We ran PBEsol on GaNbO4 [Pnc2] (remark: without LO-TO splitting) and found that its ω_max(Γ) is 835 1/cm.

We ran PBEsol on B2 RuAl [Pm-3m] (remark: without LO-TO splitting) and found that its ω_max(Γ) is 323 1/cm.